Calculated properties

C (Fd-3m), Ge on C's site next to N on C's site, in its lowest form at each charge; hybrid DFT (HSE06); transition level ε(0/-) measured from the VBM 4.35 eV; pressure coefficient of ε(0/-1) − EV 4 meV/GPa; rate of change with pressure of EC − ET for the (0/-1) level 2 meV/GPa
lead zirconate titanate 50/50 (R3m), Ti-site Au; G₀W₀@r2SCAN + r2SCAN relaxation energies (remark: spin-orbit coupling matters here, and is left out; less sure for a partly filled d or f shell; a charge may not be stable; the host's gap is unsure; not converged with the cell's size; not checked against measurements); transition level ε(0/-) measured from the VBM 1.36 eV
wurtzite gallium(III) nitride (P63mc), pair made of a Ga vacancy and an interstitial F atom, net spin moment: 2 μB for charge 0, 1 μB for charge -1; DD-r2SCAN (remark: the same atoms are lower as another defect; the spin is unsure); transition level ε(0/-) measured from the VBM 1.88 eV; transition level ε(0/-) measured down from the CBM 1.81 eV
diamond-cubic germanium, pair made of Al at a substitutional site and In at a substitutional site, net spin moment: 0 μB for charge 0, 1 μB for charge -1; HISS (remark: the pair isn't bound at some charges; this method missed its lab check); transition level ε(0/-) measured from the VBM 0.21 eV; transition level ε(0/-) measured down from the CBM 0.85 eV
Ge4SeS3 (P-1), interstitial C atom, ordered alloy; DD-RSH-CAM (remark: a lower state may be missing; this method missed its lab check); transition level ε(0/2-) measured from the VBM 0.63 eV; transition level ε(0/2-) measured down from the CBM 0.94 eV
free-standing GaSe monolayer with Si at the Se site; r2SCAN+rVV10 (remark: such values missed their lab check); transition level ε(0/-) measured from the VBM 1.62 eV; transition level ε(0/-) measured down from the CBM 0.97 eV; absolute (0/-1) transition level (vacuum level = 0) -4.46 eV; transition level ε(-/2-) measured from the VBM 2.68 eV; transition level ε(-/2-) measured down from the CBM -0.09 eV; absolute (-1/-2) transition level (vacuum level = 0) -3.40 eV
t-hafnium dioxide, Hf-site Ag; r2SCAN with HSE06 band edges (remark: less sure for a partly filled d or f shell; the host's gap may be too narrow); transition level ε(+/-) measured from the VBM 1.58 eV; transition level ε(+/-) measured down from the CBM 4.78 eV; transition level ε(-/2-) measured from the VBM 1.80 eV; transition level ε(-/2-) measured down from the CBM 4.56 eV; transition level ε(2-/3-) measured from the VBM 2.44 eV; transition level ε(2-/3-) measured down from the CBM 3.93 eV
Al8SbAs7 (F-43m), interstitial W atom, ordered alloy; r2SCAN with HSE06 band edges (remark: a lower state may be missing; spin-orbit coupling matters here, and is left out; less sure for a partly filled d or f shell); transition level ε(2+/+) measured from the VBM 0.37 eV; transition level ε(2+/+) measured down from the CBM 1.28 eV; transition level ε(+/0) measured from the VBM 1.06 eV; transition level ε(+/0) measured down from the CBM 0.60 eV
beta-trisilicon tetranitride, Si-site Nb; r2SCAN with HSE06 band edges (remark: less sure for a partly filled d or f shell; an unsure finite-size correction; the host's gap may be too narrow; this method missed its lab check); transition level ε(-/3-) measured from the VBM 5.14 eV; transition level ε(-/3-) measured down from the CBM 0.62 eV
α-aluminium oxide (R-3c), pair made of O-site C and Al-site La, most stable configuration of each charge state; DD-r2SCAN (remark: its two charges lie on unlike sites or axes; not checked against measurements); transition level ε(0/-) measured from the VBM 5.43 eV; pressure coefficient of ε(0/-1) − EV 16 meV/GPa; rate of change with pressure of EC − ET for the (0/-1) level 34 meV/GPa
Zn3MgSe4 (P-43m), Zn-site Cu, ordered alloy; hybrid DFT (HSE06) (remark: less sure for a partly filled d or f shell; the host's gap may be too narrow; this method missed its lab check); transition level ε(0/-) measured from the VBM 0.87 eV; transition level ε(0/-) measured down from the CBM 1.76 eV
zinc-blende GaSb (F-43m), vanadium (V, which isn't a vacancy) on Ga's site, net spin 2 μB at charge 0 and 3 μB at charge -1; HISS (remark: this method missed its lab check); transition level ε(0/-) measured from the VBM 0.39 eV; transition level ε(0/-) measured down from the CBM 0.69 eV
GaAl3P4 (P-43m), interstitial K, an ordered alloy; r2SCAN with HSE06 band edges + a hydrogenic model with r2SCAN's band mass (remark: a lower state may be missing); transition level ε(+/0) measured from the VBM 2.16 eV; transition level ε(+/0) measured down from the CBM 0.15 eV
wurtzite aluminium nitride (P63mc), pair made of Al-site Ge and a N vacancy, total spin moment of 1 μB in the -1 charge state and 0 μB in the -2 charge state, with a metastable structure in the -2 charge state; DD-r2SCAN (remark: one charge is never the lowest (negative U)); transition level ε(-/2-) measured from the VBM 5.84 eV; transition level ε(-/2-) measured down from the CBM 0.81 eV
tungsten interstitial in amorphous Si3N4, averaged over the lowest-energy site in each cell; r2SCAN+rVV10 on r2SCAN geometries (remark: not checked against measurements; a learned potential made the glass; the guest binds to a flaw of the glass in some cells); transition level ε(4+/3+) measured from the VBM 0.09 eV; transition level ε(3+/2+) measured from the VBM 0.49 eV; transition level ε(2+/+) measured from the VBM 1.27 eV; transition level ε(+/0) measured from the VBM 1.44 eV
quartz (silicon dioxide) (P3221), pair made of Si-site C and an interstitial Li atom, most stable configuration of each charge state; hybrid DFT (HSE06) (remark: not checked against measurements); transition level ε(+/0) measured from the VBM 5.50 eV; pressure coefficient of ε(+1/0) − EV 203 meV/GPa; rate of change with pressure of EC − ET for the (+1/0) level -98 meV/GPa